First-principles data

formula, symmetry, system, method, remark, result
Gd1.25La0.75O3, "P-3m1, #164", random alloy, r2SCAN meta-GGA, -, mixing energy 12.9 meV/atom; interaction parameter 0.137 eV per shared site; density 7.70 g/cm³; volume above Vegard's law 0.2 %
Ge5Si11, "P1, #1", "(001) face, top layer half a layer of Ge, then Si, Ge and Ge and, on the other side, top layer half a layer of Ge, then Si, Ge and Si", r2SCAN meta-GGA, -, mean surface energy 1.43 J/m²; empty surface states below conduction bottom 0.54 eV; mean tensile surface stress averaged over directions 1.9 N/m
MgO, Fm-3m, Ga on Mg's site next to Ti on Mg's site, PBE0, -, binding energy (positive if they attract) (Ga_Mg(+1) + Ti_Mg(+2) → Ga_Mg–Ti_Mg(+3)) -0.87 eV; binding energy (positive if they attract) (Ga_Mg(+1) + Ti_Mg(+1) → Ga_Mg–Ti_Mg(+2)) -0.41 eV; binding energy (positive if they attract) (Ga_Mg(+1) + Ti_Mg(0) → Ga_Mg–Ti_Mg(+1)) -0.01 eV; binding energy (positive if they attract) (Ga_Mg(-1) + Ti_Mg(0) → Ga_Mg–Ti_Mg(-1)) 0.23 eV
B1 strontium monoxide, -, "Sr vacancy diffusion, ion charge: 2, path: the easiest", r2SCAN on a learned potential's paths, -, migration barrier 1.76 eV
Cu6As4S9, P1, "Mg on Cu's site, site 1a at 0.85 0.94 0.61, in the growth that favours it most", r2SCAN with HSE06 band edges, further charges may be stable, formation energy with Fermi level in mid gap 0.81 eV
HfNTi3, "Pmn2_1, #31", "(001) face, top layer HfTi3, then N", r2SCAN meta-GGA, -, work function 4.54 eV
Bi0.5Sc0.5VO4, "I4_1/amd, #141", random alloy, HSE06 hybrid DFT, -, theoretical band gap 3.89 eV
BAs, -, "V migration by the interstitial mechanism, zinc-blende, charge 0, unpaired electrons: 1", RPA+ on HSE06's orbitals, "If the spin changes on the way, to 3 unpaired electrons, the barrier in r2SCAN could be as low as 2.75 eV; If the spin changes on the way, to 3 unpaired electrons, the barrier in HSE06 could be as low as 2.60 eV; this method missed its lab check", migration barrier (in all three dimensions) 3.29 eV
Mg2GeS4, Pnma, "Fe on Mg's site, site 4a at 0 0 0, in the growth that favours it most", r2SCAN with HSE06 band edges, -, formation energy with Fermi level at valence band top (charge +2) -1.00 eV; formation energy with Fermi level at valence band top (charge +1) -0.97 eV; formation energy with Fermi level at valence band top (charge 0) 0.22 eV; formation energy with Fermi level at valence band top (charge -1) 3.28 eV; formation energy with Fermi level at valence band top (charge -2) 7.10 eV
beta-dialuminium titanium pentaoxide, -, substitutional Nb impurity at the Ti site, r2SCAN with HSE06 band edges, further charges may be stable, unpaired electrons (charge +1) 0.00; unpaired electrons (charge 0) 1
CdSe0.5S0.5, "P6_3mc, #186", random alloy, HSE06 hybrid DFT, -, theoretical band gap with spin-orbit coupling 1.77 eV; theoretical gap bowing 0.23 eV; bowing with spin-orbit coupling 0.31 eV
Sr2YbReO6, Fm-3m, "(111) surface, ending in half a plane of Yb over SrO3", r2SCAN meta-GGA, -, tensile surface stress averaged over directions 1.5 N/m